DFT results

Crystal, Space group, System, Method, Remark, Result
HfWN2, P-6m2, -, vdW-DF-cx, without LO-TO splitting, top optical phonon 580 cm⁻¹
orthorhombic Pb5C4Ge, Imm2, -, TPSS, -, energy of formation 1.25 eV per atom
InGaAl2O6, P-3m1, -, HSE06@PBE, -, calculated smallest direct gap 4.480 eV
tetragonal Sc5In2N7, I4/mmm, [001] axis strained uniaxially by +1.5%, DFT (r2SCAN), -, calculated band gap 0.64 eV